DFT results

Task: estimate the HSE06 hybrid DFT result for a substitutional Zn impurity paired with an interstitial Li atom in diamond cubic Si (charge 0, spin 1/2, about C1 symmetry, nucleus: Si with 3 Si at 2.33 to 2.37 Å, 1 Zn at 2.45 Å and 1 Li at 2.65 Å, 3.85 Å from the atom with the most spin) (remark: probably depends on the cell's size; the isotropic part lacks core polarization).
Answer: ²⁹Si principal hyperfine coupling constant (smallest in magnitude) -24.9 MHz, intermediate-magnitude principal value of the ²⁹Si hyperfine tensor -26.0 MHz and largest-magnitude principal value of the ²⁹Si hyperfine tensor -68.0 MHz